G₀W₀@r2SCAN (with r2SCAN's spin-orbit coupling added) predicts that KAg2PS4 [I-42m] has a calculated least direct gap by G0W0 with spin-orbit coupling of 3.21 eV and a calculated excess of the least direct gap over the band gap by G0W0 with spin-orbit coupling of 0.73 eV.
G₀W₀@r2SCAN (with r2SCAN's spin-orbit coupling added) predicts that Bi4TeS5 [C2/m] has a calculated least direct gap by G0W0 with spin-orbit coupling of 0.43 eV and a calculated excess of the least direct gap over the band gap by G0W0 with spin-orbit coupling of 0.03 eV.